Calculated properties

- glassy titanium tantalum niobium oxide (Ti0.61Ta0.33Nb0.06O2.195): r²SCAN (remark: a learned potential made the glass) static dielectric constant ε_0 26.1
- amorphous Al57Y33Zr10 oxide: r²SCAN (remark: a learned potential made the glass) static dielectric constant ε_0 14.2